First-principles data

FrH in Pm-3m; r2SCAN+rVV10; m$_{e}$*: 0.31 m₀
SrMgSbBr in R$\bar{3}$m; r2SCAN+rVV10; Bader partial charge averaged over Sr sites: 1.52 e; Bader partial charge averaged over Mg sites: 1.56 e; Bader partial charge averaged over Sb sites: -2.26 e; Bader partial charge averaged over Br sites: -0.82 e